First-principles data

At the PET-OMat-S (machine-learned potential) level, RbTlIn$_2$Cl$_4$ (P2/m, no. 10) shows an arithmetic mean of the Voigt and Reuss shear moduli of 6.53 GPa, an isotropic Young's modulus in the Voigt–Reuss–Hill (VRH) scheme of 17.37 GPa, a Hill-averaged Poisson ratio of 0.330, a speed of sound (longitudinal, polycrystalline) of 2.561 km/s, a polycrystalline shear wave velocity of 1.290 km/s and a Debye temperature from elastic constants of 131.7 K. At the MACE-MPA-0 (machine-learned potential) level, strontium orthosilicate (Sr$_2$SiO$_4$) (I4/mmm, no. 139) shows an arithmetic mean of the Voigt and Reuss shear moduli of 82.57 GPa, an isotropic Young's modulus in the Voigt–Reuss–Hill (VRH) scheme of 204.2 GPa, a stiffness matrix element C11 of 207.5 GPa, a stiffness matrix element C12 of 86.83 GPa, a stiffness matrix element C13 of 88.03 GPa and a stiffness matrix element C33 of 221.5 GPa. At the SevenNet-0 (machine-learned potential) level, LaCeCu$_2$Si$_2$ (P$\bar{3}$m1, no. 164) shows an arithmetic mean of the Voigt and Reuss shear moduli of 26.76 GPa, an isotropic Young's modulus in the Voigt–Reuss–Hill (VRH) scheme of 72.59 GPa, a stiffness matrix element C11 of 135.7 GPa, a stiffness matrix element C12 of 76.85 GPa, a stiffness matrix element C13 of 66.84 GPa and a stiffness matrix element C33 of 90.28 GPa. At the Stillinger-Weber (force field) level, Cd4Zn4Se7Te (P3m1) shows an arithmetic mean of the Voigt and Reuss shear moduli of 27.99 GPa, an isotropic Young's modulus in the Voigt–Reuss–Hill (VRH) scheme of 72.65 GPa, a stiffness matrix element C11 of 110.0 GPa, a stiffness matrix element C12 of 45.12 GPa, a stiffness matrix element C13 of 35.24 GPa and a stiffness matrix element C33 of 91.28 GPa. According to PET-OMat-S (machine-learned potential), Nb$_2$RuMo (P4/mmm, no. 123) has an arithmetic mean of the Voigt and Reuss shear moduli of 83.72 GPa, an isotropic Young's modulus in the Voigt–Reuss–Hill (VRH) scheme of 222.8 GPa, a stiffness matrix element C11 of 363.7 GPa, a stiffness matrix element C12 of 162.3 GPa, a stiffness matrix element C13 of 133.8 GPa and a stiffness matrix element C33 of 389.8 GPa. According to PET-OMAD-S (machine-learned potential), Hf$_3$ZrCN$_2$ (R3m, no. 160) has an arithmetic mean of the Voigt and Reuss shear moduli of 103.5 GPa, an isotropic Young's modulus in the Voigt–Reuss–Hill (VRH) scheme of 261.8 GPa, a stiffness matrix element C11 of 351.3 GPa, a stiffness matrix element C12 of 108.5 GPa, a stiffness matrix element C13 of 101.0 GPa and a stiffness matrix element C33 of 349.2 GPa. According to MACE-MPA-0 (machine-learned potential), Ti$_5$Rh$_3$ (P4/mmm, no. 123) has an arithmetic mean of the Voigt and Reuss shear moduli of 63.59 GPa, an isotropic Young's modulus in the Voigt–Reuss–Hill (VRH) scheme of 171.7 GPa, a stiffness matrix element C11 of 270.1 GPa, a stiffness matrix element C12 of 150.7 GPa, a stiffness matrix element C13 of 152.6 GPa and a stiffness matrix element C33 of 262.9 GPa. According to MACE-MPA-0 (machine-learned potential), MnCoTiSi$_2$ (I$\bar{4}$m2, no. 119) has an arithmetic mean of the Voigt and Reuss shear moduli of 81.78 GPa, an isotropic Young's modulus in the Voigt–Reuss–Hill (VRH) scheme of 211.1 GPa, a stiffness matrix element C11 of 231.3 GPa, a stiffness matrix element C12 of 133.9 GPa, a stiffness matrix element C13 of 126.8 GPa and a stiffness matrix element C33 of 276.5 GPa. According to HSEsol, Mn$_2$Zr$_2$CSi$_2$ (I4/mmm, no. 139) (remark: doubtful) has an arithmetic mean of the Voigt and Reuss shear moduli of 97.13 GPa, an isotropic Young's modulus in the Voigt–Reuss–Hill (VRH) scheme of 228.3 GPa, a stiffness matrix element C11 of 271.4 GPa, a stiffness matrix element C12 of 49.01 GPa, a stiffness matrix element C13 of 23.49 GPa and a stiffness matrix element C33 of 320.4 GPa. At the PET-OMAD-S (machine-learned potential) level, InB$_3$PBi$_3$ (Pmm2, no. 25) shows an arithmetic mean of the Voigt and Reuss shear moduli of 37.30 GPa, an isotropic Young's modulus in the Voigt–Reuss–Hill (VRH) scheme of 94.74 GPa, a Hill-averaged Poisson ratio of 0.270, a speed of sound (longitudinal, polycrystalline) of 3.827 km/s, a polycrystalline shear wave velocity of 2.148 km/s and a Debye temperature from elastic constants of 259.3 K. According to PET-OMAD-S (machine-learned potential), Lu2AsTe (P-3m1) has an arithmetic mean of the Voigt and Reuss shear moduli of 26.21 GPa, an isotropic Young's modulus in the Voigt–Reuss–Hill (VRH) scheme of 68.64 GPa, a maximum zone-centre vibrational frequency of the computational cell of 189.3 cm⁻¹, a ΔE vs. P63/mmc order of 62.73 meV per atom, a Hill-averaged Poisson ratio of 0.309 and a speed of sound (longitudinal, polycrystalline) of 3.216 km/s. According to MACE-MPA-0 (machine-learned potential), Pb$_4$HfZr$_3$S$_{12}$ (Pm, no. 6) has an arithmetic mean of the Voigt and Reuss shear moduli of 17.41 GPa, an isotropic Young's modulus in the Voigt–Reuss–Hill (VRH) scheme of 43.86 GPa, a Hill-averaged Poisson ratio of 0.259, a speed of sound (longitudinal, polycrystalline) of 3.092 km/s, a polycrystalline shear wave velocity of 1.763 km/s and a Debye temperature from elastic constants of 200.3 K. According to DFT (r2SCAN), Hg3S2Se (R3m) (on the lattice of Cd3S2Se) has an arithmetic mean of the Voigt and Reuss shear moduli of 12.66 GPa, an isotropic Young's modulus in the Voigt–Reuss–Hill (VRH) scheme of 35.56 GPa, a stiffness matrix element C11 of 80.40 GPa, a stiffness matrix element C12 of 56.62 GPa, a stiffness matrix element C13 of 48.37 GPa and a stiffness matrix element C33 of 91.15 GPa. According to DFT-LDA, PbZrN$_2$ (R$\bar{3}$m, no. 166) has an arithmetic mean of the Voigt and Reuss shear moduli of 107.2 GPa, an isotropic Young's modulus in the Voigt–Reuss–Hill (VRH) scheme of 266.2 GPa, a stiffness matrix element C11 of 331.6 GPa, a stiffness matrix element C12 of 87.74 GPa and a stiffness matrix element C13 of 92.16 GPa. At the PET-OMat-S (machine-learned potential) level, MnVPt6Ni (Fmm2) shows an arithmetic mean of the Voigt and Reuss shear moduli of 75.64 GPa, an isotropic Young's modulus in the Voigt–Reuss–Hill (VRH) scheme of 201.0 GPa, a Hill-averaged Poisson ratio of 0.329, a speed of sound (longitudinal, polycrystalline) of 4.192 km/s, a polycrystalline shear wave velocity of 2.117 km/s and a Debye temperature from elastic constants of 289.1 K. According to Stillinger-Weber (force field), Cd$_3$HgS$_2$Te$_2$ (Pmm2, no. 25) has an arithmetic mean of the Voigt and Reuss shear moduli of 23.37 GPa, an isotropic Young's modulus in the Voigt–Reuss–Hill (VRH) scheme of 60.57 GPa, a Hill-averaged Poisson ratio of 0.296, a speed of sound (longitudinal, polycrystalline) of 3.633 km/s, a polycrystalline shear wave velocity of 1.956 km/s and a Debye temperature from elastic constants of 211.3 K. At the PET-OMat-S (machine-learned potential) level, Ti$_4$Mo (R$\bar{3}$m, no. 166) shows an arithmetic mean of the Voigt and Reuss shear moduli of 29.02 GPa, an isotropic Young's modulus in the Voigt–Reuss–Hill (VRH) scheme of 80.52 GPa, a stiffness matrix element C11 of 160.9 GPa, a stiffness matrix element C12 of 106.9 GPa, a stiffness matrix element C13 of 91.38 GPa and a stiffness matrix element C33 of 172.1 GPa. At the PET-OMAD-S (machine-learned potential) level, TiSiSe (P4/nmm, no. 129) shows an arithmetic mean of the Voigt and Reuss shear moduli of 78.40 GPa, an isotropic Young's modulus in the Voigt–Reuss–Hill (VRH) scheme of 192.3 GPa, a stiffness matrix element C11 of 218.9 GPa, a stiffness matrix element C12 of 94.53 GPa, a stiffness matrix element C13 of 74.79 GPa and a stiffness matrix element C33 of 152.1 GPa. According to MACE-MPA-0 (machine-learned potential), CrPd$_2$Zn$_6$ (C2/m, no. 12) has an arithmetic mean of the Voigt and Reuss shear moduli of 27.81 GPa, an isotropic Young's modulus in the Voigt–Reuss–Hill (VRH) scheme of 75.98 GPa, a Hill-averaged Poisson ratio of 0.366, a speed of sound (longitudinal, polycrystalline) of 3.993 km/s, a polycrystalline shear wave velocity of 1.835 km/s and a Debye temperature from elastic constants of 251.4 K. According to SevenNet-0 (machine-learned potential), MoCu3Al6 (P3m1) has an arithmetic mean of the Voigt and Reuss shear moduli of 9.06 GPa, an isotropic Young's modulus in the Voigt–Reuss–Hill (VRH) scheme of 26.36 GPa, a stiffness matrix element C11 of 103.9 GPa, a stiffness matrix element C12 of 97.87 GPa, a stiffness matrix element C13 of 82.27 GPa and a stiffness matrix element C33 of 162.3 GPa. According to EAM (force field), FePt$_6$Au (I4/mmm, no. 139) has an arithmetic mean of the Voigt and Reuss shear moduli of 68.09 GPa, an isotropic Young's modulus in the Voigt–Reuss–Hill (VRH) scheme of 188.7 GPa, a maximum zone-centre vibrational frequency of the computational cell of 191.5 cm⁻¹, a Hill-averaged Poisson ratio of 0.386, a speed of sound (longitudinal, polycrystalline) of 4.265 km/s and a polycrystalline shear wave velocity of 1.839 km/s. At the r²SCAN+rVV10 level, SnSe (R-3m) shows an arithmetic mean of the Voigt and Reuss shear moduli of 17.14 GPa, an isotropic Young's modulus in the Voigt–Reuss–Hill (VRH) scheme of 42.68 GPa, a stiffness matrix element C11 of 84.92 GPa, a stiffness matrix element C12 of 28.20 GPa and a stiffness matrix element C13 of 14.01 GPa. Measurements on SnSe (Pnma) find a shear modulus of 9.7 GPa (ultrasonic pulse echo). Measurements on SnSe (α, Pnma) find a Young's modulus of 39 GPa. According to PET-OMat-S (machine-learned potential), Pd$_2$AuCuSn$_4$ (P$\bar{3}$m1, no. 164) (with the lattice vectors of Co$_2$AuCuSn$_4$) has an arithmetic mean of the Voigt and Reuss shear moduli of 19.92 GPa, an isotropic Young's modulus in the Voigt–Reuss–Hill (VRH) scheme of 57.15 GPa, a stiffness matrix element C11 of 154.0 GPa, a stiffness matrix element C12 of 149.0 GPa, a stiffness matrix element C13 of 122.2 GPa and a stiffness matrix element C33 of 221.2 GPa. At the EAM (force field) level, Cu$_3$Al (Pm$\bar{3}$m, no. 221) (with the lattice vectors of Ni$_3$Al) shows an arithmetic mean of the Voigt and Reuss shear moduli of 33.13 GPa, an isotropic Young's modulus in the Voigt–Reuss–Hill (VRH) scheme of 86.19 GPa, a stiffness matrix element C11 of 90.50 GPa, a stiffness matrix element C12 of 62.94 GPa, a stiffness matrix element C44 of 58.75 GPa and a Hill-averaged Poisson ratio of 0.301. When unstrained Cu3Al (bcc, Im-3m) is measured, the Young's modulus is 81.4 GPa (polycrystal, 873 K).